Simulation summary

- CaBAs(010) surface (C2/m, #12), 5.3 Å thick: r²SCAN (remark: doubtful) average DOS within approximately ±0.2 eV of the Fermi level 0.339 states/eV per atom
- Bi2Pd (I4/mmm), sheet, 4 layers: LDA average DOS within approximately ±0.2 eV of the Fermi level 0.413 states/eV per atom
- HfC, (001)-oriented film, about 12 Å thick, with niobium in place of the outermost hafnium: GGA-PBEsol average DOS within approximately ±0.2 eV of the Fermi level 0.177 states/eV per atom
- TiSi(010) surface (Cmmm, #65), 6.3 Å thick: GGA-PBE average DOS within approximately ±0.2 eV of the Fermi level 0.753 states/eV per atom
- IrNi2Au (Pmmm), (110) surface, 6.5 Å film: GGA-PBE average DOS within approximately ±0.2 eV of the Fermi level 1.509 states/eV per atom, spin polarization near the Fermi level -32.56 %, maximum local spin moment 0.825 μB
- Au(111) surface (Fm-3m, #225), 11.8 Å thick: PBE+SOC average DOS within approximately ±0.2 eV of the Fermi level 0.319 states/eV per atom
- AgCuAl2(11-20) surface (R3m, #160), 8.6 Å thick: r²SCAN average DOS within approximately ±0.2 eV of the Fermi level 0.352 states/eV per atom
- TaRe (Cmmm), (100) surface, 11.0 Å film: r2SCAN+SOC average DOS within approximately ±0.2 eV of the Fermi level 0.744 states/eV per atom
- Ir2Pd2GeSi(11-20) surface (P3m1, #156), 8.2 Å thick: LDA average DOS within approximately ±0.2 eV of the Fermi level 0.663 states/eV per atom
- NdY (R-3m): LDA (VWN) (remark: not the ground state) average DOS within approximately ±0.2 eV of the Fermi level 7.025 states/eV per atom, average Fermi velocity 0.672 10⁵ m/s, spin polarization near the Fermi level 80.24 %, maximum local spin moment 3.524 μB
- MnCoPdNi(110) surface (Pmm2, #25), 4.2 Å thick: GGA-PBEsol (remark: doubtful) average DOS within approximately ±0.2 eV of the Fermi level 1.114 states/eV per atom
- CoNiSi4 (P4/nmm), (100) surface, 3.8 Å film: LDA average DOS within approximately ±0.2 eV of the Fermi level 0.518 states/eV per atom